At the r2SCAN + transition-state theory with r2SCAN vibrations level, HfAl (space group Cmcm) (exactly stoichiometric) (remark: this method missed its lab check on diffusion in compounds; a lower path may exist) shows an activation energy for net-transport (not tracer) diffusion of Hf along the a axis at 300 °C of 4.81 eV, a log10 of the mass-transport (non-tracer) diffusion coefficient of Hf along the a axis in cm²/s at 100 °C of -64.8, a log10 of the mass-transport (non-tracer) diffusion coefficient of Hf along the a axis in cm²/s at 300 °C of -42.1, a log10 of the mass-transport (non-tracer) diffusion coefficient of Hf along the a axis in cm²/s at 400 °C of -35.8, a D_0 of Hf along the a axis for net transport (not tracer diffusion) of 1 cm²/s and an a-axis diffusion activation volume of Hf for net transport, not tracer diffusion of 0.80 atomic volumes. At the RPBE + transition-state theory with r2SCAN vibrations level, HfSi (hafnium monosilicide) (space group Pnma) (0.2 at% Si above stoichiometry) (remark: the same calculation in r2SCAN missed its lab check on diffusion in compounds; a lower path may exist) shows an activation energy for net-transport (not tracer) diffusion of Hf along the a axis at 300 °C of 4.12 eV, a log10 of the mass-transport (non-tracer) diffusion coefficient of Hf along the a axis in cm²/s at 100 °C of -58.7, a log10 of the mass-transport (non-tracer) diffusion coefficient of Hf along the a axis in cm²/s at 300 °C of -39.5 and a log10 of the mass-transport (non-tracer) diffusion coefficient of Hf along the a axis in cm²/s at 400 °C of -34.1. According to RPBE + transition-state theory with r2SCAN vibrations, HfSi2 (hafnium disilicide) (space group Cmcm) (exactly stoichiometric) (remark: the same calculation in r2SCAN missed its lab check on diffusion in compounds; a lower path may exist) has a local Arrhenius slope at 300 °C, as an activation energy, of the net-transport (not tracer) diffusivity of Hf in the b direction of 5.65 eV, a log10 D_Hf (cm²/s) at 100 °C, ∥ b, net transport, not tracer of -75.6, a log10 D_Hf (cm²/s) at 300 °C, ∥ b, net transport, not tracer of -49.0 and a log10 D_Hf (cm²/s) at 400 °C, ∥ b, net transport, not tracer of -41.6.